- NbNa3O4 (space group C2/c): r2SCAN+rVV10 ρ_calc 3.97 g/cm3, E_compound − E_competing phases 6 meV atom⁻¹, cohesive energy E_c 5.16 eV atom⁻¹; vs measured: NbNa3O4 (form A, monoclinic, C2/m): density 3.84 g/cm³ (X-ray density, Z = 8, X-ray powder diffraction)
- Pd2LaBaO4 (space group P4/mmm): r2SCAN ρ_calc 7.55 g/cm3, E_compound − E_competing phases 105 meV atom⁻¹, cohesive energy E_c 5.26 eV atom⁻¹, total DOS at the Fermi energy 0.20 per eV per atom
- rhombohedral perovskite AlLaO3: r2SCAN ρ_calc 6.51 g/cm3, E_compound − E_competing phases -69 meV atom⁻¹, cohesive energy E_c 6.83 eV atom⁻¹; vs measured: density 6.532 g/cm³ (perovskite, from unit-cell volume)
- KGaSnSi4P2 (space group P3m1): r2SCAN+rVV10 ρ_calc 3.25 g/cm3, E_compound − E_competing phases 91 meV atom⁻¹, cohesive energy E_c 3.95 eV atom⁻¹
- AcOF (space group F-43m): r2SCAN ρ_calc 8.25 g/cm3, E_compound − E_competing phases 39 meV atom⁻¹, cohesive energy E_c 6.51 eV atom⁻¹; vs measured: AcOF (CaF2 type, Fm-3m): density 8.28 g/cm³ (X-ray density from lattice constants, X-ray diffraction)
- SnGeC6 (space group P63mc): PBEsol ρ_calc 2.37 g/cm3, E_compound − E_competing phases 1368 meV atom⁻¹, total DOS at the Fermi energy 0.14 per eV per atom
- HfGe (space group Pnma): r2SCAN ρ_calc 11.49 g/cm3, cohesive energy E_c 5.81 eV atom⁻¹, total DOS at the Fermi energy 0.169 per eV per atom
- Sn3Zn4O10 (space group P-1): r2SCAN ρ_calc 6.66 g/cm3, E_compound − E_competing phases 81 meV atom⁻¹, cohesive energy E_c 4.27 eV atom⁻¹
- AlGeSi2Te (space group R-3m): r2SCAN+rVV10 ρ_calc 3.83 g/cm3, E_compound − E_competing phases 14 meV atom⁻¹, cohesive energy E_c 4.17 eV atom⁻¹
- NiMg (space group P4/mmm): r2SCAN ρ_calc 5.05 g/cm3, E_compound − E_competing phases 58 meV atom⁻¹, cohesive energy E_c 3.26 eV atom⁻¹, total DOS at the Fermi energy 0.34 per eV per atom
- Rh6Au6Co7Ag7O26 (space group R-3): r2SCAN+U ρ_calc 9.19 g/cm3, E_compound − E_competing phases 23 meV atom⁻¹
- Cu2Ge2AsP3 (space group Pmn21): r2SCAN ρ_calc 4.79 g/cm3, E_compound − E_competing phases 58 meV atom⁻¹, cohesive energy E_c 3.64 eV atom⁻¹, total DOS at the Fermi energy 0.35 per eV per atom
- Re2Ba2O9 (space group Pnma): r2SCAN ρ_calc 6.02 g/cm3, cohesive energy E_c 5.81 eV atom⁻¹
- TiIr2Zn (space group Fm-3m): HSE06 ρ_calc 14.79 g/cm3, E_compound − E_competing phases -150 meV atom⁻¹
- spinel Mg2SiO4: r2SCAN ρ_calc 3.57 g/cm3, E_compound − E_competing phases 55 meV atom⁻¹, cohesive energy E_c 5.80 eV atom⁻¹; vs measured: density 3.559 g/cm³ (ringwoodite (γ), single crystal)
- chalcopyrite SnBeAs2: r2SCAN ρ_calc 5.17 g/cm3, E_compound − E_competing phases -73 meV atom⁻¹, cohesive energy E_c 3.43 eV atom⁻¹
- Be3GePN5 (space group P21): r2SCAN ρ_calc 4.00 g/cm3, E_compound − E_competing phases 6 meV atom⁻¹, cohesive energy E_c 5.26 eV atom⁻¹
- Ti2Al2GeO9 (space group R-3c): r2SCAN ρ_calc 4.68 g/cm3, E_compound − E_competing phases 111 meV atom⁻¹, cohesive energy E_c 6.16 eV atom⁻¹
- half-Heusler RhHfSb: r2SCAN ρ_calc 10.89 g/cm3, E_compound − E_competing phases -299 meV atom⁻¹, cohesive energy E_c 5.84 eV atom⁻¹
- Be4SiO6 (space group C222): r2SCAN ρ_calc 3.09 g/cm3, E_compound − E_competing phases 89 meV atom⁻¹, cohesive energy E_c 6.27 eV atom⁻¹
- ThCr2Si2-type Pd2BaAs2: r2SCAN ρ_calc 7.80 g/cm3, E_compound − E_competing phases 25 meV atom⁻¹, cohesive energy E_c 4.02 eV atom⁻¹, total DOS at the Fermi energy 0.43 per eV per atom
- Al6Mn6Si5 (space group I4/mmm): r2SCAN+rVV10 ρ_calc 5.13 g/cm3, E_compound − E_competing phases 45 meV atom⁻¹, cohesive energy E_c 4.26 eV atom⁻¹, total DOS at the Fermi energy 0.12 per eV per atom
- Ta4C3SCl (space group R3m): r2SCAN ρ_calc 10.89 g/cm3, E_compound − E_competing phases 50 meV atom⁻¹, cohesive energy E_c 7.43 eV atom⁻¹, total DOS at the Fermi energy 0.35 per eV per atom
- pyrite-type ZnS2: r2SCAN ρ_calc 4.09 g/cm3, E_compound − E_competing phases 145 meV atom⁻¹, cohesive energy E_c 2.97 eV atom⁻¹
- GaV3B8 (space group P6/mmm): r2SCAN ρ_calc 5.09 g/cm3, cohesive energy E_c 5.99 eV atom⁻¹, total DOS at the Fermi energy 0.338 per eV per atom
- PtNa2H4 (space group I4/mmm): r2SCAN ρ_calc 4.56 g/cm3, E_compound − E_competing phases -32 meV atom⁻¹, cohesive energy E_c 2.90 eV atom⁻¹
- LiAgCo2O4 (space group P63/mmc): r2SCAN+U ρ_calc 6.54 g/cm3, E_compound − E_competing phases 3 meV atom⁻¹
- V3Mo7Se18 (space group R-3m): r2SCAN ρ_calc 6.38 g/cm3, E_compound − E_competing phases 65 meV atom⁻¹, cohesive energy E_c 4.29 eV atom⁻¹
- AlV3Zr2 (space group P63/mmc): r2SCAN ρ_calc 5.72 g/cm3, E_compound − E_competing phases 50 meV atom⁻¹, cohesive energy E_c 4.98 eV atom⁻¹, total DOS at the Fermi energy 0.95 per eV per atom
- GeWO4 (space group P213): r2SCAN+U ρ_calc 5.46 g/cm3, E_compound − E_competing phases 134 meV atom⁻¹
- WO2 (space group P63/mmc): r2SCAN+U ρ_calc 9.95 g/cm3; vs measured: WO2 (monoclinic, P21/c): density 10.8 g/cm³ (298 K)
- B9C2N9 (space group P1): rev-vdW-DF2 ρ_calc 2.32 g/cm3, E_compound − E_competing phases 50 meV atom⁻¹